DFT results

## ZrNBr (Pmmn)
r2SCAN+rVV10 results
crystal density: 4.76 g/cm3
energy above the convex hull of competing phases: 42 meV atom⁻¹
atomisation energy per atom: 5.97 eV atom⁻¹

## Nb-Pt-Au compound NbPtAu (Imm2)
DFT-PBEsol results
crystal density: 16.64 g/cm3
electronic DOS g(EF): 0.50 per eV per atom

## Lu2ZrSe4 (lutetium zirconium selenide) (Cmmm)
r2SCAN+rVV10 results
crystal density: 7.51 g/cm3
energy above the convex hull of competing phases: 93 meV atom⁻¹
atomisation energy per atom: 5.57 eV atom⁻¹
electronic DOS g(EF): 0.44 per eV per atom

## Ba3AlSb3 (Cmce)
DFT-r2SCAN results
crystal density: 4.87 g/cm3
energy above the convex hull of competing phases: -38 meV atom⁻¹
atomisation energy per atom: 3.62 eV atom⁻¹
experiment: density = 4.998 g/cm³ (orthorhombic, X-ray density)

## MnCoCuGe2 (Pmma)
DFT-r2SCAN results
crystal density: 7.94 g/cm3
energy above the convex hull of competing phases: 61 meV atom⁻¹
atomisation energy per atom: 4.01 eV atom⁻¹
electronic DOS g(EF): 0.39 per eV per atom

## LaPtSi (lanthanum platinum silicide) (I4_1md)
r2SCAN+rVV10 results
crystal density: 9.11 g/cm3
energy above the convex hull of competing phases: -57 meV atom⁻¹
atomisation energy per atom: 6.29 eV atom⁻¹
electronic DOS g(EF): 0.62 per eV per atom

## Cs2IrBr6 (Fm-3m)
DFT-r2SCAN results
crystal density: 5.02 g/cm3
atomisation energy per atom: 3.00 eV atom⁻¹

## Rh-Ir-Pt-Cu compound Rh2IrPt4Cu2 (I4/mmm)
r2SCAN+rVV10 results
crystal density: 17.40 g/cm3
energy above the convex hull of competing phases: 19 meV atom⁻¹
atomisation energy per atom: 5.87 eV atom⁻¹
electronic DOS g(EF): 0.98 per eV per atom

## Tl2SrO2 (thallium strontium oxide) (R-3m)
optB86b-vdW results
crystal density: 8.43 g/cm3

## molybdenum dihydride (Fm-3m)
DFT-r2SCAN results
crystal density: 7.67 g/cm3
atomisation energy per atom: 3.36 eV atom⁻¹
electronic DOS g(EF): 0.381 per eV per atom

## Ra8TiSn3O16 (radium titanium tin oxide) (Immm), ISPIN = 1
DFT-r2SCAN results
crystal density: 8.54 g/cm3
atomisation energy per atom: 5.21 eV atom⁻¹

## La-Pt-Au compound La4Pt2Au (Fdd2)
DFT-r2SCAN results
crystal density: 9.61 g/cm3
energy above the convex hull of competing phases: 24 meV atom⁻¹
atomisation energy per atom: 5.35 eV atom⁻¹
electronic DOS g(EF): 1.13 per eV per atom